{"formula": "ordered Cd0.2Zn0.8Te", "sg": "#156", "case": "(11-20) face", "xc": "r2SCAN+rVV10", "ionization potential (IP) [eV]": 5.51}
{"formula": "Al4 C1 N4 Si1", "sg": "#160", "case": "(11-20) face", "xc": "r2SCAN", "ionization potential (IP) [eV]": 5.14}
{"formula": "Ba1 Ca1 Mg4 N4", "sg": "#164", "case": "(0001) face", "xc": "r2SCAN", "ionization potential (IP) [eV]": 1.54}
{"formula": "CdBeS2", "sg": "Pna21", "case": "(010) surface", "xc": "r2SCAN", "ionization potential (IP) [eV]": 6.52}
{"formula": "LiCl·H2O", "sg": "Cmcm", "case": "(110) surface", "xc": "r2SCAN+rVV10", "ionization potential (IP) [eV]": 7.78}
{"formula": "LaCuOSe (lanthanum copper oxyselenide)", "sg": "#129", "case": "(102) face", "xc": "r2SCAN", "ionization potential (IP) [eV]": 3.65}
{"formula": "MgCdZnF6", "sg": "P42nm", "case": "(110) surface", "xc": "r2SCAN", "ionization potential (IP) [eV]": 8.35}
{"formula": "Be2 N2 Ti1", "sg": "#194", "case": "(0001) face", "xc": "r2SCAN", "ionization potential (IP) [eV]": 2.99}